First-principles data

We ran rev-vdW-DF2 on N2H4 on NH/Ru(10-15) at a precoverage of 8.9 NH/nm² (simulation cell of 1.35 nm² in the surface plane) and found that its shortest N–Ru bond length between adsorbate and surface is 2.21 angstrom, its maximum N-H bond length within the adsorbate is 1.04 angstrom and its N–N bond length in the adsorbate is 1.46 angstrom.